Simulation summary

compound, case, functional, remark, ΔETS (vs. separated reactants) [eV]
Ru(0001) with O adatoms occupying 25% of the hcp hollow sites in a (2×2) array, "reaction Hf(OtBu)4 → C16H35HfO4* + H* (by C-H scission, on the surface's metal atoms; Hf(OtBu)4 = tetrakis(tert-butoxo)hafnium), 1.76 nm² periodic slab model", rev-vdW-DF2//r2SCAN+rVV10, r2SCAN+rVV10 missed its lab check on barriers, -1.01